Simulation summary

CsRbNa₂TiTe₄ (space group P2) by DFT-PBEsol -> formation energy from the elements -0.88 eV/atom
L10 NiFe (space group P4/mmm) by r²SCAN+SOC -> net spin moment 1.77 μB per atom [expt.: Fe0.5Ni0.5 (alloy, Fm-3m): saturation moment per atom = 1.56 μB (single crystal, 300 K, disordered, volume magnetization)]
WAg₅ (space group R32) by SOGGA -> cell volume per atom 16.1 Å³ per atom
Te₄Sb₃AsSe₂ (space group Cm) by r²SCAN+D3(BJ) -> calculated min. direct gap 0.372 eV